DFT results

[HSE06] hexagonal Ga1 N6 Sc5 (space group P-6m2, No. 187), uniaxial strain ε = +3% along [0001]: calculated smallest direct gap = 2.286 eV
[PBE] orthorhombic Hf1 Si1 Ta1 (space group Amm2, No. 38): volume = 17.6 Å³ per atom
[PBE] defect chalcopyrite ZnGa2Se4, biaxial ε∥ = -1%, (001) plane: hole mass (harmonic mean over directions) = 0.274 m_e
[rev-vdW-DF2] monoclinic O4 Ru1 (space group C2/c, No. 15), uniaxial strain ε = -0.8% along [001] (remark: doubtful): hole mass (harmonic mean over directions) = 2.773 m_e